crystal & system & theory & remark & IR intensity per cell with the field normal to the surface [km/mol] \\
\hline
α-cristobalite SiO2(101) with 4.9 single silanols per nm² & band of the antisymmetric C-H stretch of CH3 bonded to C (2 modes per cell) at the reacting site before the step O-Ru(EtCp)* + N2H4 → O-Ru(NHNH2)* + EtCpH (earlier: Ru(EtCp)(dmpd) binds at O-H and loses dmpd as Hdmpd; dmpd = 2,4-dimethylpentadienyl), 1.6 nm² cell & r²SCAN+rVV10 & not checked against measurements & 16 \\